compound & symmetry & case & functional & remark & result \\
\hline
tantalum disilicide (TaSi2) & P6222 & free-standing 1.61 nm thick (10-10) film, 23 atomic layers, both faces Si-terminated and cut 0.66 Å above the next Si layer & PBEsol on rescaled r2SCAN geometries & this method missed its lab check on elements' work functions & work function 4.43 eV \\
TiSi2 & Cmcm & Ag migration by the vacancy mechanism, on Ti's site, paired with a vacancy of Ti, axes a < c < b & optB86b-vdW on r2SCAN geometries & not checked against measurements; an upper bound; activation energies built on it missed their lab check & migration barrier Em (∥ [001]) 4.15 eV; upper estimate of the hopping barrier for two-dimensional migration within the (010) plane 5.20 eV; maximum saddle-point energy of the dopant-moving jumps, with the lowest dopant–vacancy pair as zero 3.04 eV \\